Computed values

When the band of the antisymmetric Ge-H stretch of GeH3 bonded to Si (4 modes per cell) at the reacting site after the step Ge2H6(g) → GeH3* + GeH3* (at the two atoms of one dimer (bare Si and bare Si)) on Si₀.₅Ge₀.₅(001)-2×1:H (termination intact outside the reaction site) (2.5 nm² cell) is calculated with r2SCAN+rVV10 (remark: the product may have lower forms), the ω_harm (lowest mode of the band) is 2132 1/cm and the highest harmonic frequency in the band is 2142 1/cm.
We ran harmonic transition-state theory on r2SCAN+rVV10//rev-vdW-DF2 on the reaction Rh(CH2CHCH2)(CO)2* → Rh(CH2CHCH)(CO)2* + H* on Rh(211) precovered with 1.9 CH2CHCH2 per nm² (1.07 nm² cell) (remark: the same calculation in rev-vdW-DF2 missed its lab check on clean surfaces' barriers; the layer rearranges into a higher form than its reference, and a lower one may exist; the slab's lower magnetic state isn't used; may be too fast, as any rise to the separated fragments isn't counted) and found that its log10 kf(200 °C) in s⁻¹ is 10.6, its log10 kf(300 °C) in s⁻¹ is 10.9 and its log10 kf(400 °C) in s⁻¹ is 11.2.
We ran r2SCAN+rVV10 on the reaction O-Ta(NMe2)4* + NH2 → O-Ta(NMe2)3(NMeCH2)* + NH3 (hydrogen abstraction by a radical; following O-H* + Ta(NMe2)5 → O-Ta(NMe2)4* + HNMe2; the grafted Ta is bonded to one O of the surface) on (101) surface of α-cristobalite SiO₂ with 4.9 Q³ silanols per nm² (1.63 nm² cell) (remark: not checked against measurements; depends by tenths of an eV on whether the radical is hydrogen-bonded; depends on whether the radical takes a hydrogen bond) and found that its barrier height ΔE‡ referenced to the adsorbed reactant state is 0.01 eV, its relative energy of the TS (separated reactants = 0) is -0.13 eV, its reverse activation energy relative to the adsorbed products is 0.96 eV and its effective activation barrier E_eff (maximum height of any state above any preceding state, desorption included) is 0.14 eV.
We ran HSE06 on a H interstitial defect (Hᵢ) in Ge4 S1 Se3 in P1̄, #2 (an ordered alloy) (remark: a lower state may be missing) and found that its (+/-) CTL above the VBM is 0.94 eV and its (+/-) CTL below the CBM is 0.53 eV.
When aqueous-phase scission of the silicon–nitrogen bond in SiF₃-NHSi(CH₃)₃ (a molecular model for SiCN) by the OH⁻ ion (3 further explicit waters, etchant at 1 mol/L, associative path) is calculated with LC-ωPBE-D3(BJ)/SMD//B3LYP-D4 (remark: this method missed its lab check; the change with temperature is unreliable; another path, with a much lower barrier, may be taken instead; ωB97M-V's Si-N barriers are far below those from measured etch rates), the lg(k/s⁻¹) per bond from Eyring theory at 80 °C and c(etchant) = 1 mol/L is 5.7.
When the bond-breaking step CH₃OH* → CH₃O* + hydrogen adatom on ruthenium (101̄5) with a preadsorbed CO density of 8.9 nm⁻² (1.35 nm² cell) is calculated with r2SCAN+rVV10//rev-vdW-DF2 (remark: the same calculation in rev-vdW-DF2 missed its lab check on clean surfaces' barriers; the layer rearranges into a higher form than its reference, and a lower one may exist; the search may have missed a lower arrangement of the layer), the activation barrier relative to the adsorbed reactant is 0.74 eV, the reverse reaction barrier with respect to separately adsorbed products is 1.10 eV and the change in transition-state energy from the clean surface, with both energies relative to the gas is 0.25 eV.
When the Mg-Sc pair (Mg_{Hf}–Sc_{Hf}) in monoclinic hafnium oxide (charge 0, spin 1/2, about C1 symmetry) is calculated with PBEsol on HSE06 geometries, the sum of Hf atomic spin populations is -0.01 electrons, the sum of Mg atomic spin populations is 0.00 electrons, the sum of O atomic spin populations is 1.01 electrons and the sum of Sc atomic spin populations is 0.00 electrons.
We ran ωB97M-V//r2SCAN+rVV10 on RuCp2 adsorbed on β-Si3N4(0001) with 6.0 Si-H and 6.0 NH per nm² (coverage 0.67 per nm², intact) (remark: not checked against measurements) and found that its adsorption energy E_ads (negative = exothermic) is -0.73 eV.
When substitutional Mn (Mn_{Ir}) in iridium in Fm3̄m, #225 (108-site supercell) is calculated with r²SCAN, the local magnetic moment on Mn is 3.54 μB.
We ran ωB97M-V//ωB97X-D3(BJ) on the reactant complex of the gas-phase insertion NbH3Cp2 + SiCl2 → NbH2(SiHCl2)Cp2 (singlet) (remark: not checked against measurements) and found that its enthalpy at 298 K with respect to the infinitely separated reactants is -74.8 kJ/mol.
When the reaction O-H* + Ni(iPr-amd)2 → O-Ni(iPr-amd)* + HiPr-amd (first ligand exchange; iPr-amd = N,N'-diisopropylacetamidinato) on hydroxyl-terminated α-Al₂O₃(0001), 15.3 bridging OH per nm² (1.37 nm² cell) is calculated with r2SCAN+rVV10 (remark: crowded by its periodic images), the Bader charge of the reacting O atom at the transition state is -1.56 e, the Bader charge of the reacting H atom at the transition state is 0.57 e and the Bader charge of the reacting Ni atom at the transition state is 1.23 e.
When Li_i point defect near the interface of a-Al₂O₃ on a-InGaZn₄O₇ (1.3 Å into the amorphous Al2O3 from interface 1, bonded to 4 O at charge +1) is calculated with HSE06 (remark: one site in one model), the net spin moment of the cell at charge +1 is 0.00 μB, the closest-neighbor bond length of the Li atom, to O, charge state +1 is 1.805 Å and the IAO partial charge on Li (charge state +1) is 0.81 e.
When Sn at the Σ3 (112)[1-10] symmetric tilt grain boundary (coherent twin) in bcc W (substituting for W, 1.36 solute atoms per nm²) is calculated with PBEsol + SOC + Landauer transport (remark: the same calculation in r2SCAN missed its lab check on pure metals' clean boundaries; the functionals differ widely on the added resistance; may not be converged), the solute contribution to the specific grain boundary resistance is 0.17 fΩ m², the resistance–area product (RA) is 1.36 fΩ m², the mean reflection coefficient for electrons is 51.5 % and the Landauer conductance per unit area is 0.3794 ×10¹⁵ S/m².
When SiCl₄ adsorbed on the Ni(111) surface is calculated with optB88-vdW//rev-vdW-DF2 (remark: the same calculation in rev-vdW-DF2 missed its lab check), the E_ads (negative if bound) is -0.57 eV and the formation energy (gas-phase references: HCl, SiH₄, H₂) is -3.83 eV.
We ran rev-vdW-DF2//r2SCAN+rVV10 on the removal of one surface atom as ZrH(g) on initially unpassivated ZrN(100) with hydrogen adsorbed to an areal density of 19.1 atoms/nm² (0.84 nm² cell) (remark: not checked against measurements; a rebuilt layer, which a real surface needn't reach; an upper bound) and found that its removal energy of the most easily removed site found, with surface species providing any ligands is 9.19 eV.
We ran r²SCAN on O_C substitutional defect in the C core of a pure-edge Lomer dislocation in silicon carbide in F4̄3m, #216 (Burgers vector 1/2⟨110⟩, line along ⟨110⟩, glide plane (001), core structure: 5/7 ring, one defect per 12.3 Å of line) (remark: not checked against measurements; the crystal between the cell's cores is strongly sheared) and found that its +2/+1 charge-state transition energy at the dislocation core, referenced to the bulk valence band edge is 1.07 eV, its +1/0 charge-state transition energy at the dislocation core, referenced to the bulk valence band edge is 1.43 eV, its charge transition level ε(+2/+1) in the bulk, relative to the VBM is 1.43 eV and its charge transition level ε(+1/0) in the bulk, relative to the VBM is 1.69 eV.